First-principles data

Ag2ZnCoF6 [P21/c] by r²SCAN+U => Ag 4d orbital occupancy per atom 10, VBM-referenced center of mass of the occupied Ag 4d partial DOS -0.68 eV, Zn 3d orbital occupancy per atom 10, VBM-referenced center of mass of the occupied Zn 3d partial DOS -4.12 eV, Co 3d orbital occupancy per atom 7.1, VBM-referenced center of mass of the occupied Co 3d partial DOS -2.14 eV